Q: What does CHGNet 0.3.0 (machine-learned potential) give for Al3Rh5 (Cmmm) (+2% biaxial strain in the (010) plane, other dimensions held)?
A: The strain-induced change in total energy is 15.57 meV atom⁻¹ and the mean in-plane stress (negative in compression) is 8.605 GPa.

Q: What does DFT-r2SCAN give for Ba2HfSe4 (P21/m) (+2.25% shear strain between [100] and [010])?
A: The strain-induced change in total energy is 0.151 meV atom⁻¹ and the τ_shear is 0.064 GPa.

Task: estimate the DFT-PBEsol result for BaPdS2 (Cmcm) (-3% biaxial strain in the (001) plane).
Answer: strain-induced change in total energy 17.00 meV atom⁻¹ and mean in-plane stress (negative in compression) -3.813 GPa

Q: What does SevenNet-l3i5 (machine-learned potential) give for Ca2CrO4 (I4/mmm) (+1.5% shear strain between [110] and [001])?
A: The strain-induced change in total energy is 0.518 meV atom⁻¹ and the τ_shear is 0.909 GPa.